Calculated properties

P63mc ZnO containing 2.6×10²¹ cm⁻³ of P_Zn substitutional defects (6.25% of Zn sites) (neutral dopant superlattice, lattice fixed at the undoped r2SCAN value, Cs site, without SOC) was studied in LAK on r²SCAN geometries (remark: the same calculation in HSE06 missed its lab check), where its ΔEBM (pristine host, rigid-band model, equal electron density) equals 1.965 eV, its optical effective mass of the undoped host in the rigid-band approximation at the same electron concentration equals 0.579 mₑ and its unscreened free-carrier plasma energy from rigid filling of the undoped host's conduction bands to the same electron concentration equals 2.51 eV.

A C atom (in C5H2F6O2; bonded to O and 2 C, and to O of the surface) of reacted hexafluoroacetylacetone (enol) (turned into C5H3F6O3 (with OH from the slab, on Ge)) on Ge(100)-(2×1):H,OH with one of each on every dimer and all OH along the same edge of the row (surface coverage 0.78 nm⁻²) was studied in r²SCAN+rVV10 (remark: other products may be lower), where its C–O bond length equals 1.43 Å, its minimum bond distance r_min(C–C) equals 1.50 Å, its maximum C–C bond length equals 1.55 Å, its adsorbate–substrate bond distance d(C–O) equals 1.38 Å and its height above the topmost non-hydrogen atom of the adsorbate-free surface equals 1.1 Å.

The point defect Ni_i in cubic Y2O3 (growth conditions chosen to minimise the dopant's formation energy, Ni chemical potential 0 eV referenced to the element) was studied in r²SCAN with HSE06 band edges (remark: a lower state may be missing; not checked against measurements), where its formation energy (charge +3, Fermi level at VBM) equals -3.69 eV, its formation energy (charge +2, Fermi level at VBM) equals -3.08 eV, its formation energy (charge +1, Fermi level at VBM) equals -0.33 eV, its formation energy (charge 0, Fermi level at VBM) equals 3.04 eV, its formation energy (charge -1, Fermi level at VBM) equals 8.29 eV and its formation energy (charge -2, Fermi level at VBM) equals 13.83 eV.

The reaction O-SiHCl2* + O3 → O-SiCl2(OOOH)* (oxidant's insertion; following O-H* + SiHCl3 → O-SiHCl2* + HCl; the grafted Si is bonded to one O of the surface) on α-cristobalite SiO2(101) with 4.9 Q3 silanols (single Si-OH) per nm² (surface supercell of 1.63 nm²) was studied in transition-state theory on HSE06-D3(BJ)//r²SCAN+rVV10 (remark: not checked against measurements; one determinant describes ozone poorly), where its log10 k (s⁻¹) for barrier crossing from the adsorbed state, 300 °C equals 7.9.

Within PBEsol ΔSCF on r²SCAN+rVV10 geometries, a surface Si atom (bonded to 3 N, and to N of the adsorbate; 0.4 Å below the adsorbate-free surface's top heavy atom) beside intact adsorbed NF3 on clean (0001) surface of β-Si3N4 (surface coverage 0.67 nm⁻²) (remark: its lab check passed, but had no case like this; the surface is metastable, as it has a lower form; at best metastable, as a reacted form is lower) is found to have an EB(Si 2p3/2) (adsorbate-free surface E_vac = 0, calibrated to one experimental line) of 107.30 eV and an EB(Si 2p3/2) − EB(substrate Si 2p3/2) of 0.57 eV.

the gas-phase protonolysis CuI + HN(CH3)2 → Cu(N(CH3)2) + HI was studied in ωB97X-D3(BJ), where its entropy change of the reaction at 298 K and 1 bar equals -3.9 J/(mol K) and its ΣZPE(products) − ΣZPE(reactants) equals -18.7 kJ mol⁻¹.

Within ωB97M-V//ωB97X-D3(BJ), the reactant adduct in the vapor-phase protolysis step TiBr4 + CH3SH → Ti(CH3S)Br3 + HBr (multiplicity = 1) (remark: not checked against measurements) is found to have a H − H(separated reactants) at 298 K of -30.2 kJ mol⁻¹.

Within PBEsol on HSE06 geometries, the point defect Be_Si in beta-SiC (3C polytype, charge -1, spin 1/2, about C3v symmetry, nucleus: C with 4 Si at 1.88 to 1.90 Å, 2.95 Å from the atom with the most spin, mean of 3 alike) is found to have an A_iso(¹³C) of 10.7 MHz, an anisotropic ¹³C HFC A_aniso (A∥ = A_iso + 2A_aniso) of 5.03 MHz and a N↑ − N↓ in the atom's Voronoi cell of 0.047 electrons.

Within r²SCAN, Ta dissolved in RhSi (space group Pnma) (chemical potentials bounded by the elemental phases or spontaneous vacancy formation, competing compounds not considered) (remark: not checked against measurements) is found to have an equilibrium Ea for interstitial diffusion from the ground-state site, Rh-rich of 4.54 eV and an equilibrium Ea for interstitial diffusion from the ground-state site, Si-rich of 4.68 eV.

the oxidative addition reaction Cu(acac)(g) + CH3CH2I(g) → Cu(C2H5)(acac)I(g) (acac: acetylacetonate) was studied in ωB97M-V//ωB97X-D3(BJ), where its Eckart κ(T) for the highest transition state at T = 100 °C equals 1, its Eckart κ(T) for the highest transition state at T = 200 °C equals 1, its Eckart κ(T) for the highest transition state at T = 300 °C equals 1 and its Eckart κ(T) for the highest transition state at T = 400 °C equals 1.

Within LDA, a CuInP2S6-type monolayer of AgGaP2S6 (in a form with no polar shift, on its own relaxed lattice) (remark: not checked against measurements; it has no polar well) is found to have an energy measured from the polar state of 0.0 meV per 10-atom cell.

Within PBEsol, TaKO3 (space group Pm-3m) (cubic perovskite, uniaxial tension along [110], lateral stresses relaxed) (remark: not checked against measurements; in r2SCAN an instability sets in before the peak) is found to have an engineering tensile strain at peak stress of 37.5 %.

the reactant adduct in the vapor-phase protolysis step RhClI2 + HI → RhI3 + HCl (multiplicity = 1) was studied in PBE0-D3(BJ)//ωB97X-D3(BJ) (remark: not checked against measurements; a ground state's spin is unsure), where its H − H(separated reactants) at 298 K equals -51.0 kJ mol⁻¹.

Within HSE06, Mn on Al's site in alpha-Al2O3 (space group R-3c) (charge 0, spin 2, about C1 symmetry, nucleus: Al with 6 O at 1.85 to 1.97 Å, 2.81 Å from the atom with the most spin) (remark: the sign means little, as η is near 1) is found to have a ²⁷Al quadrupolar coupling constant of 1.82 MHz and an EFG asymmetry parameter η of 0.93.

Within BEEF-vdW on rescaled rev-vdW-DF2 geometries, one aluminum atom incorporated substitutionally on the tantalum sublattice 0.6 Å beneath the epsilon-TaN(10-11) surface terminated by nitrogen (remark: the same calculation in rev-vdW-DF2 missed its lab check on pure metals) is found to have an Al-for-Ta substitution energy vs. solid aluminum and tantalum of 0.24 eV and an E_seg (vs. equivalent site 3.7 Å deep, negative when this site is preferred) of -1.50 eV.

Within ωB97M-V/C-PCM//B3LYP-D4 with no outer waters and a literature proton hydration energy, the equilibrium [GeCl(H2O)2]⁺ + H2O ⇌ [GeCl(OH)(H2O)2] + H⁺ in aqueous solution (remark: the same calculation in ωB97M-V/SMD missed its lab check) is found to have a dissociation constant (pKa, 25 °C) of -9.2.